Calculated properties

Lu3Au3Bi4 (I-43d) | r2SCAN+rVV10 | density: 13.15 g/cm³ | cohesive energy: 4.15 eV/atom
tetragonal tin rhenium oxide SnRe2O6 (P42/mnm), spin-restricted | r²SCAN | formation energy: -1.50 eV/atom
tetragonal beryllium orthovanadate (P-4) | r²SCAN | volume: 10.2 Å³/atom
monoclinic HgAg2GeTe2S2 (C2) | r2SCAN+rVV10 | net magnetic moment: 0.00 μB/atom
Ba2BiAlTe5 (Pnma) | r²SCAN | shear modulus: 13 GPa | Young's modulus: 34 GPa
tetragonal calcium lead selenide CaPb4Se5 (I4/mmm) | r2SCAN+rVV10 | density: 7.38 g/cm³ | energy above competing phases: 9 meV/atom | cohesive energy: 3.81 eV/atom
MnGe2O6 (Pnnm) | r²SCAN | formation energy: -1.88 eV/atom
hexagonal NaPd3Tl4Pb intermetallic (P6/mmm) | r²SCAN | formation energy: -0.16 eV/atom
Sr3PbS4 (Pm-3m), wavelength: 580, thickness: 500, diameter: 5, bias: 0, gap: HSE06, bands: semilocal | AMSET (on r2SCAN's bands) | mobility of electrons in the photodiode: 132.9 cm²/(V s) | mobility of holes in the photodiode: 103.6 cm²/(V s)
Cs8AuTl6In5 (R-3c) | r2SCAN+rVV10 | volume: 44.6 Å³/atom
orthorhombic NiGeTe (Pca21) | r²SCAN | density: 7.71 g/cm³ | energy above competing phases: 82 meV/atom | cohesive energy: 3.73 eV/atom | states at Fermi level: 0.17 per eV per atom
MgGa2Se2Br2 (R-3m) | r2SCAN+rVV10 | shear modulus: 16 GPa | Young's modulus: 40 GPa